Calculated properties

Task: estimate the RPBE//r2SCAN+rVV10 result for the reaction O-WF5* + GeH4 → O-WHF4* + GeH3F (ligand swap with a co-reactant; following O-H* + WF6 → O-WF5* + HF; the grafted W is bonded to one O of the surface) on α-cristobalite SiO2(101) with 4.9 single silanols per nm² (1.63 nm² cell) (remark: not checked against measurements).
Answer: reactant adsorption energy (negative if bound) 0.19 eV, overall reaction energy, from separated reactants to separated products 1.23 eV, E$_{rxn}$ at the most stable site found (separated products vs. separated reactants) 1.62 eV, reaction energy to the adsorbed product state, referenced to the separated reactants, before desorption 1.48 eV and product desorption energy -0.24 eV

Q: What does PBE0-D3(BJ)//ωB97X-D3(BJ) give for the gas-phase dissociative electron attachment e⁻ + Ta(NtBu) → Ta + NtBu⁻ (remark: not checked against measurements; an atom's spin-orbit lowering may be too small)?
A: The thermochemical onset at 0 K is 5.48 eV.

Task: estimate the rev-vdW-DF2 result for C$_2$H$_4$ on the mixed aluminum/nickel-terminated NiAl (110) surface (remark: this method missed its lab check on binding energies).
Answer: harmonic ΔG$_{ads}$ at 200 °C, 10 Pa 0.68 eV, harmonic ΔG$_{ads}$ at 300 °C, 10 Pa 0.91 eV and harmonic ΔG$_{ads}$ at 400 °C, 10 Pa 1.14 eV

Task: estimate the transition-state theory on ωB97M-V//r2SCAN+rVV10 result for the reaction O-H* + HfCl4 → O-HfCl3* + HCl at a full inhibitor layer of acetylacetone (enol) (bound by Hacac + OH* → C5H7O2* + H2O; 3.6 per nm²) on amorphous Al$_2$O$_3$ with 7.2×10¹⁴ OH/cm² (1.11 nm² cell, gas at 10 Pa) (remark: not checked against measurements; one patch of a glass that a learned potential made; the slab has a lower form; with estimated vibrations).
Answer: lg(r$_{net}$ / s⁻¹) per site, competing pathways excluded, T = 150 °C -12.6, lg(r$_{net}$ / s⁻¹) per site, competing pathways excluded, T = 250 °C -7.7 and lg(r$_{net}$ / s⁻¹) per site, competing pathways excluded, T = 350 °C -4.5